According to PET-OMAD-S (machine-learned potential), hexagonal thallium monoiodide (space group P6_3/mmc) (remark: doubtful: it includes the strain energy of another functional's geometry) has an energy relative to the Cmcm structure of 65.29 meV/atom.